Calculated properties

crystal & space group & case & theory & remark & energy of substitution [eV] \\
\hline
Ga2AlBP4 & P3m1 & Se substituting for P (next to 1 Al and 3 Ga), 1 in 16 & DFT-HSE06 & - & 0.9 \\
Ti2Ag & I4/mmm & Cu substituting for Ag, 1 in 9 & SG4 & doubtful: it includes the strain energy of another functional's geometry & 0.1 \\
Ba5Nb4O15 & P-3m1 & Ta substituting for Nb (3-fold site), 1 in 4 & DFT (LDA) & doubtful: it includes the strain energy of another functional's geometry & -0.6 \\
Al4 In1 Sr2 Zn3 & C222, no. 21 & Li-on-Zn substitution (Li_Zn) (4-fold site), 1/9 substitution & DFT-r2SCAN & - & -0.1 \\
Ag1 Bi1 Se3 Sr1 & P2_1/m, no. 11 & Hf-on-Bi substitution (Hf_Bi), 1/4 substitution & mBEEF & doubtful: it includes the strain energy of another functional's geometry & -1.9 \\
Mo1 Ni2 Si2 & P4/mbm, no. 127 & Sb-on-Si substitution (Sb_Si), 1/12 substitution & optB86b-vdW & doubtful: it includes the strain energy of another functional's geometry & 2.4 \\
Al9 Co1 Mo1 Nb1 & P312, no. 149 & Zn-on-Al substitution (Zn_Al) (site 3 of 4), 1/27 substitution & DFT-PBEsol & - & 0.7 \\
Au3 Cu1 & Pm-3m, no. 221 & Sc-on-Au substitution (Sc_Au), 1/24 substitution & DFT-r2SCAN & - & -2.0 \\
Fe4CoGe2 & R-3m & Au substituting for Fe (next to 3 Co, 7 Fe and 4 Ge), 1 in 16 & DFT-r2SCAN & - & 0.9 \\
Mg4Sc5Au & P4/mmm & Mn substituting for Mg (8-fold site), 1 in 16 & DFT-r2SCAN & - & 0.6 \\
ramsdellite-type titania & - & Cr-on-Ti substitution (Cr_Ti), 1/8 substitution & r2SCAN+rVV10 & - & 3.9 \\
As2 Bi1 Sr5 & Fmmm, no. 69 & Ni-on-As substitution (Ni_As), 1/8 substitution & DFT-r2SCAN & doubtful: the cells may be in different spin or electronic states, so their differences needn't come from the stated change & 3.4 \\
Mo1 Nb3 Ru1 & C2/c, no. 15 & W-on-Mo substitution (W_Mo), 1/6 substitution & optB88-vdW & doubtful: it includes the strain energy of another functional's geometry & 0.3 \\
Pt2 Si2 U1 & Fmmm, no. 69 & Lu-on-U substitution (Lu_U), 1/6 substitution & BEEF-vdW & doubtful: it includes the strain energy of another functional's geometry & -0.7 \\
Al1 Cu1 Pt2 & I4/mmm, no. 139 & Ga-on-Al substitution (Ga_Al), 1/8 substitution & DFT-r2SCAN & - & 0.9 \\
HfSe3 & P21/m & Y substituting for Hf, 1 in 8 & optB88-vdW & doubtful: it includes the strain energy of another functional's geometry & -0.2 \\